{"compound": "HgCd3S3Se", "space_group": "P3m1", "method": "PBE0@PBE", "computed smallest direct gap [eV]": 1.938}